{"formula": "InAlF6", "sg": "R-3, rhombohedral", "xc": "r²SCAN", "in-plane (ab) hole effective mass [m₀]": 9.2, "hole effective mass along the c axis [m₀]": 9.5}
{"formula": "Sr3Ga2O6", "sg": "I4/mmm, tetragonal", "xc": "r²SCAN", "in-plane (ab) hole effective mass [m₀]": 0.83}
{"formula": "Y2CoF8", "sg": "C2/m, monoclinic", "xc": "r²SCAN+U shifted to the HSE06 gap", "direct-transition absorption onset at α = 1 × 10⁴ cm⁻¹ [eV]": 7.51, "calculated absorption edge offset above Eg [eV]": 2.50, "direct-transition absorption onset at α = 10 × 10⁴ cm⁻¹ [eV]": 9.04, "direct absorption coefficient at 589 nm [per μm]": 0.00, "limiting efficiency of a 0.5-micrometre-thick solar cell based on the direct absorption spectrum [%]": 0.0}
{"formula": "Rb2ScNpTe4", "sg": "P2/m, monoclinic", "xc": "r²SCAN+rVV10", "hole effective mass along b [m₀]": 0.24, "hole effective mass along a direction 3° from [101] [m₀]": 5.8}
{"formula": "AlVTe2O8", "sg": "P21/c, monoclinic", "xc": "r²SCAN+rVV10", "B0 [GPa]": 55}
{"formula": "Mg4Al5", "sg": "P63/mmc, hexagonal", "xc": "r²SCAN", "DOS at EF [per eV per atom]": 0.41}
{"formula": "Ti3NiBi", "sg": "P21/m, monoclinic", "xc": "r²SCAN", "nearest-neighbour Ni–Ni distance [Å]": 2.40, "dNN(Ti–Ni) [Å]": 2.40, "dNN(Ti–Bi) [Å]": 2.85}
{"formula": "BaS", "sg": "P63/mmc, hexagonal", "xc": "r²SCAN+rVV10", "mean Bader effective charge QB of Ba [e]": 1.45, "mean Bader effective charge QB of S [e]": -1.45}
{"formula": "Ce6PuCoTl2", "sg": "Fm-3m, cubic", "xc": "r²SCAN", "mean atomic volume [Å³ per atom]": 26}
{"formula": "CoAuGe2", "sg": "R-3m, rhombohedral", "xc": "r²SCAN", "C11 [GPa]": 131, "C12 [GPa]": 97.2, "C13 [GPa]": 74.0, "C33 [GPa]": 344, "C44 [GPa]": 35.8, "C14 [GPa]": -12.6}
{"formula": "PbSe2", "sg": "I4/mcm, tetragonal", "xc": "r²SCAN+rVV10", "ε1 at 633 nm": 14, "Im(ε) at 633 nm": 8.0}
{"formula": "Ru5RhAl6", "sg": "Cmmm, orthorhombic", "xc": "r²SCAN", "energy width ΔE of the hyperbolic window [eV]": 0.00, "mean ε2 over 800–2500 nm (interband only, no Drude term)": 7.4}
{"formula": "InSn2S3", "sg": "Immm, orthorhombic", "xc": "r²SCAN", "worst-axis ρ0λ [×10⁻¹⁶ Ω m²]": 39.2}
{"formula": "SrZn2InAl", "sg": "I4mm, tetragonal", "xc": "r²SCAN", "DOS at EF [per eV per atom]": 0.35}
{"formula": "TlAg2MoCl6", "sg": "R-3, rhombohedral", "xc": "r²SCAN+U+rVV10", "electron effective mass in the ab plane [m₀]": 2.6, "c-axis electron effective mass [m₀]": 2.8}
{"formula": "CrFe2Pt", "sg": "I-4m2, tetragonal", "xc": "r²SCAN", "mean atomic volume [Å³ per atom]": 13}
{"formula": "BaLuCuTe2Se", "sg": "Cmcm", "xc": "r²SCAN+rVV10", "effective hole mass parallel to a [m₀]": 0.27, "hole effective mass along b [m₀]": 0.73, "hole effective mass along the c axis [m₀]": 1.2}
{"formula": "AgBiSnTe3", "sg": "P21/m", "xc": "r²SCAN+rVV10", "mean Bader effective charge QB of Ag [e]": 0.09, "mean Bader effective charge QB of Bi [e]": 0.78, "mean Bader effective charge QB of Sn [e]": 0.74, "mean Bader effective charge QB of Te [e]": -0.54}
{"formula": "BaNiIrP2", "sg": "I-4m2, tetragonal", "xc": "r²SCAN", "plasma frequency ωp [eV]": 4.40, "RMS Fermi velocity [×10⁵ m/s]": 4.62, "bulk resistivity × electron mean free path [×10⁻¹⁶ Ω m²]": 12.8, "minimum plasma energy ħω_p [eV]": 3.08, "ħω_p (max) [eV]": 4.92, "electrical resistivity times electron mean free path (ρ·λ) for transport along the best axis [×10⁻¹⁶ Ω m²]": 10.1}
{"formula": "BaBe2(BO3)2", "sg": "C2/c", "xc": "r²SCAN", "magnitude of CQ(Be) [MHz]": 0.198, "highest nuclear quadrupole resonance frequency of beryllium [MHz]": 0.106, "boron electric field gradient (Vzz) [×10²¹ V/m²]": 2.87, "EFG asymmetry parameter η at the B site": 0.19, "magnitude of CQ(B) [MHz]": 2.81, "highest nuclear quadrupole resonance frequency of boron [MHz]": 1.42}
{"formula": "Cs4SeS", "sg": "P4/mmm, tetragonal", "xc": "r²SCAN+rVV10", "in-plane (ab) hole effective mass [m₀]": 2.6, "hole effective mass along the c axis [m₀]": 3.0}
{"formula": "TiTa3Cr8", "sg": "R3m, rhombohedral", "xc": "r²SCAN", "calculated energy gap [eV]": 0.0}
{"formula": "Hf3NbRu2", "sg": "P4/mmm, tetragonal", "xc": "r²SCAN", "niobium electric field gradient (Vzz) [×10²¹ V/m²]": 3.64, "EFG asymmetry parameter η at the Nb site": 0.00, "magnitude of CQ(Nb) [MHz]": 28.2, "highest nuclear quadrupole resonance frequency of niobium [MHz]": 4.70, "ruthenium electric field gradient (Vzz) [×10²¹ V/m²]": -1.22, "EFG asymmetry parameter η at the Ru site": 0.00}
{"formula": "Fr2ZnSe2", "sg": "Ibam, orthorhombic", "xc": "r²SCAN+rVV10", "E_f [eV per atom]": -1.2}
{"formula": "CoPd12Au3", "sg": "P4/mmm, tetragonal", "xc": "r²SCAN", "density of states at the Fermi level with spin-orbit coupling [per eV per atom]": 1.01}
{"formula": "Zn8Al", "sg": "I4/mmm", "xc": "r²SCAN", "Zn 3d orbital occupancy per atom": 10, "occupied Zn 3d band center relative to the Fermi level [eV]": -7.91, "Al 3p orbital occupancy per atom": 3.4, "occupied Al 3p band center relative to the Fermi level [eV]": -4.31}
{"formula": "C13H19ClO3", "sg": "P21", "xc": "r²SCAN+rVV10", "average Bader volume per C atom [Å^3]": 7.5, "average Bader volume per H atom [Å^3]": 6.5, "average Bader volume per O atom [Å^3]": 15.1, "average Bader volume per Cl atom [Å^3]": 30.9}
{"formula": "CaMgPtSn", "sg": "Amm2, orthorhombic", "xc": "r²SCAN", "Ca 3d contribution to N(EF) in states per eV per Ca atom": 0.30, "Pt 5d contribution to N(EF) in states per eV per Pt atom": 0.14, "Sn 5s contribution to N(EF) in states per eV per Sn atom": 0.044, "Sn 5p contribution to N(EF) in states per eV per Sn atom": 0.39}
{"formula": "La4CoIn", "sg": "C2/m, monoclinic", "xc": "r²SCAN", "worst-axis ρ0λ [×10⁻¹⁶ Ω m²]": 41.5}
{"formula": "MoNi2Si3", "sg": "Pmc21, orthorhombic", "xc": "r²SCAN", "mean ε2 over 800–2500 nm (interband only, no Drude term)": 18}
{"formula": "Ho3Co4Ge13", "sg": "Pm-3n", "xc": "r²SCAN", "DOS at EF [per eV per atom]": 0.29}
{"formula": "C16H17NO", "sg": "Pc, monoclinic", "xc": "r²SCAN+rVV10", "oxygen electric field gradient (Vzz) [×10²¹ V/m²]": -15.2, "EFG asymmetry parameter η at the O site": 0.30, "magnitude of CQ(O) [MHz]": 9.42, "highest nuclear quadrupole resonance frequency of oxygen [MHz]": 2.78, "nitrogen electric field gradient (Vzz) [×10²¹ V/m²]": -7.09, "EFG asymmetry parameter η at the N site": 0.37}